{"formula": "MgZn₃SSe₃", "sg": "#6", "case": "+1% (001) biaxial strain", "xc": "PBE0@PBE", "calculated smallest direct gap [eV]": 3.351}